Computed values

Task: estimate the r²SCAN+rVV10 result for a Cl atom (in Cl4MoO; bonded to Mo; accepting an H bond from O; one of 4 alike) of reacted MoOCl4 (inserted into a surface Si-O bond) on dried a-SiO₂ with strained, exposed Si atoms and 1.4 free OH groups per nm² (coverage 0.69 per nm²) (remark: one small patch, and a learned potential made the glass; the surface is metastable, as it has a lower form; other products may be lower).
Answer: bond length Cl-Mo 2.36 Å, hydrogen-bond length from H to its acceptor (accepted from O) 2.35 Å and height above the adsorbate-free surface's top heavy atom 1.9 Å

Task: estimate the r²SCAN+rVV10 result for a Cl atom (in ClMoO2; bonded to Mo) of the adsorbed product of the step Si-H* + MoO2Cl2 → Si-MoO2Cl* + HCl on Si₀.₅Ge₀.₅(100)-(2×1):H with one H per dimer atom (coverage 0.82 per nm²) (remark: one random arrangement of the alloy; the product may have lower forms).
Answer: bond length Cl-Mo 2.27 Å and height above the adsorbate-free surface's top heavy atom 2.3 Å

Q: What does r²SCAN+rVV10 give for a Cl atom (in Cl2MoO; bonded to Mo, and to Co of the surface) of reacted MoOCl4 (split into Cl2MoO (on Co) and 2 × Cl (on Co)) on bare Co(0001) slab (coverage 1.19 per nm²) (remark: other products may be lower)?
A: The bond length Cl-Mo is 2.35 Å, the bond length Cl-Co (to the surface) is 2.38 Å and the height above the adsorbate-free surface's top heavy atom is 2.6 Å.

Task: estimate the r²SCAN+rVV10 result for a Cl atom (in ClMoO2; bonded to Mo; accepting an H bond from N) of the adsorbed product of the step N-H* + MoO2Cl2 → N-MoO2Cl* + HCl on aminated monoclinic HfO₂(001) slab with 3.8 NH₂ and 3.8 OH per nm², both in bridge sites (coverage 0.95 per nm²) (remark: the surface is metastable, as it has a lower form; the product may have lower forms).
Answer: bond length Cl-Mo 2.36 Å, hydrogen-bond length from H to its acceptor (accepted from N) 2.44 Å and height above the adsorbate-free surface's top heavy atom 1.7 Å

Q: What does r²SCAN+rVV10 give for a Cl atom (in Cl3MoO; bonded to Mo) of reacted MoOCl4 (split into Cl3MoO (on Al and Ru) and Cl (on Al and Ru)) on bare RuAl(110) (coverage 1.00 per nm²) (remark: other products may be lower)?
A: The bond length Cl-Mo is 2.30 Å and the height above the adsorbate-free surface's top heavy atom is 3.8 Å.

Q: What does r²SCAN+rVV10 give for a Cl atom (in Cl3Mo; bonded to Mo, and to 2 W of the surface) of the adsorbed product of the step MoCl4* → MoCl3* + Cl* (earlier: MoCl5 dissociates at its bond to Cl) on bare W(110) (coverage 0.88 per nm²) (remark: the product may have lower forms)?
A: The bond length Cl-Mo is 2.71 Å, the shortest bond length Cl-W (to the surface) is 2.61 Å, the longest bond length Cl-W (to the surface) is 2.68 Å and the height above the adsorbate-free surface's top heavy atom is 2.3 Å.

Task: estimate the r²SCAN+rVV10 result for a Cl atom (in ClMoO2; bonded to Mo, and to Ru of the surface) of the adsorbed product of the step MoO2Cl2 → MoO2Cl* + Cl* on Ru(0001) slab with an ordered (2×2) overlayer of O adatoms in threefold hcp positions (¼ monolayer) (coverage 0.99 per nm²) (remark: the product may have lower forms).
Answer: bond length Cl-Mo 2.38 Å, bond length Cl-Ru (to the surface) 2.45 Å and height above the adsorbate-free surface's top heavy atom 1.3 Å

Q: What does r²SCAN+rVV10 give for a Cl atom (in ClMoO2; bonded to Mo) of the adsorbed product of the step Si-H* + MoO2Cl2 → Si-MoO2Cl* + HCl on 4H-SiC(0001) with a full monolayer of hydrogen atop the surface silicon atoms (coverage 1.02 per nm²) (remark: the product may have lower forms)?
A: The bond length Cl-Mo is 2.26 Å and the height above the adsorbate-free surface's top heavy atom is 3.9 Å.

Q: What does r²SCAN+rVV10 give for a Cl atom (bonded to Mo, and to Ga of the surface; accepting an H bond from O) of intact adsorbed MoO2Cl2 on amorphous InGaZnO₄ with 6.9 OH groups/nm² (coverage 0.86 per nm²) (remark: one small patch, and a learned potential made the glass; the surface is metastable, as it has a lower form; partly dissociated, with a bond stretched by over 18%; at best metastable, as a reacted form is lower; a bond of the surface opens)?
A: The bond length Cl-Mo is 2.81 Å, the bond length Cl-Ga (to the surface) is 2.34 Å, the hydrogen-bond length from H to its acceptor (accepted from O) is 2.28 Å and the height above the adsorbate-free surface's top heavy atom is -0.2 Å.